rMS-RPBEl run on CaLa₂CrO₆ (space group R3̄), point defect Cl_O, site fraction 1/18 finished: spin polarisation near the Fermi level = 100 %, net spin moment of the cell = 7.001 μB, largest spin moment on one atom = 2.442 μB
HSE06 run on Sc₅CoAg₄ (space group P4/mmm), (110) facet, film 4.6 angstroms in thickness (remark: doubtful) finished: spin polarisation near the Fermi level = 13.66 %
PBEsol run on NaCrF₆ (space group Fm3̄m), point defect Ca_Na, site fraction 1/4 finished: spin polarisation near the Fermi level = 99.74 %, net spin moment of the cell = 5 μB, largest spin moment on one atom = 1.119 μB
r2SCAN run on FeZn₂ (space group I4/mmm), (110) facet, film 3.6 angstroms in thickness (remark: doubtful) finished: spin polarisation near the Fermi level = -7.30 %
HSE06 run on HfTi2VN4 (space group P4mm), Sn substituting for Ti (site 1 of 2), 1 in 8 finished: spin polarisation near the Fermi level = -1.31 %, net spin moment of the cell = 7.628 μB, largest spin moment on one atom = 1.831 μB
HISS run on YPt2Ni3 (space group P6/mmm), Lu substituting for Y, 1 in 6 (remark: doubtful) finished: spin polarisation near the Fermi level = -29.44 %, net spin moment of the cell = 9.582 μB, largest spin moment on one atom = 0.684 μB
LDA run on cubic perovskite SrFeO3 (space group Pm-3m), Cu substituting for Fe, 1 in 8 (remark: doubtful) finished: spin polarisation near the Fermi level = -19.48 %
HSE03 run on MgMnAu₂, (110)-oriented film, around 9 angstroms thick, outermost magnesium swapped out for cadmium (remark: doubtful) finished: spin polarisation near the Fermi level = -16.86 %
HSE06 run on VSiSb (space group P4/nmm), (100) facet, film 5.3 angstroms in thickness finished: spin polarisation near the Fermi level = -48.19 %, largest spin moment on one atom = 2.146 μB
PBEsol run on FeCo₃ (space group R3̄m), (112̄0) facet, film 3.7 angstroms in thickness (remark: doubtful) finished: spin polarisation near the Fermi level = -72.87 %
r2SCAN run on Zr₂Co₂Au (space group P4/mbm), point defect Vac_Zr⁰, simulation box of 30 atoms finished: spin polarisation near the Fermi level = -8.48 %, largest spin moment on one atom = 1.331 μB
MS1 run on CaFe₂SiP (space group I4mm), point defect Vac_Si⁰, simulation box of 25 atoms finished: spin polarisation near the Fermi level = -9.05 %, largest spin moment on one atom = 2.059 μB
r2SCAN run on CaMnSb2 (space group P4/nmm), (101) surface, 4.0 Å film (remark: not the ground state; doubtful) finished: spin polarisation near the Fermi level = 16.92 %
PBEsol run on CuMoO₄-III (space group P1̄) (remark: not the ground state) finished: spin polarisation near the Fermi level = -15.13 %, largest spin moment on one atom = 0.540 μB
SOGGA run on TaVPd₆ (space group P4/mmm), point defect Ti_V, site fraction 1/4 (remark: doubtful: the average over energy may be far from the value at the Fermi level itself, and can even change the other way) finished: spin polarisation near the Fermi level = 66.86 %
HSE06 run on 6H-BaRuO₃ (space group P6₃/mmc), point defect Mn_Ru (site 2 of 2), site fraction 1/6 (remark: doubtful: the run may have ended in a false, metastable or unconverged electronic or spin state) finished: spin polarisation near the Fermi level = -49.66 %, net spin moment of the cell = 1 μB
r2SCAN run on Mn₂Ga (space group Fmmm) finished: spin polarisation near the Fermi level = -39.24 %, largest spin moment on one atom = 3.882 μB
PBEsol run on TaMn₂B₄ (space group Immm) (remark: doubtful: the average over energy may be far from the value at the Fermi level itself, and can even change the other way) finished: spin polarisation near the Fermi level = -5.75 %
optB86b-vdW run on Cr2Se3 (space group P-31c), Ni substituting for Cr (site 2 of 3), 1 in 16 (remark: doubtful: the average over energy may be far from the value at the Fermi level itself, and can even change the other way) finished: spin polarisation near the Fermi level = 67.16 %
v2-sregTM run on Fe4Co3 (space group R-3m), (0001) surface, 5.7 Å film (remark: doubtful) finished: spin polarisation near the Fermi level = -23.52 %
BEEF-vdW run on gray tin (Sn), point defect Cr_Sn, site fraction 1/32 (remark: doubtful) finished: spin polarisation near the Fermi level = 21.61 %, net spin moment of the cell = 3.01 μB
HISS run on Ta₅Mn₄Fe (space group P4/mmm) finished: spin polarisation near the Fermi level = 39.38 %, largest spin moment on one atom = 2.059 μB
r2SCAN run on Ba₃IrO₇ (space group P4/mbm) finished: spin polarisation near the Fermi level = 52.79 %, largest spin moment on one atom = 0.509 μB
r²SCAN+rVV10 run on Fe₂GaSi (space group P4/mmm) (remark: doubtful) finished: spin polarisation near the Fermi level = -18.62 %